Si DB with Si_2O backbonding near the interface of HfO2/SiO2/Si(001) (0.5 Å into the Si from interface 4, the lower (001) face of Si against SiO2, total charge 0, reaction: Si-H + H2S → Si-SH + H2) was studied in HSE06 (remark: one path at one site in one model; not checked against measurements), where its energy of the initial state with respect to a lone neutral passivated site and a free H2S molecule equals -0.25 eV and its transition-state energy relative to the isolated neutral passivated site and gas-phase H2S equals 1.42 eV.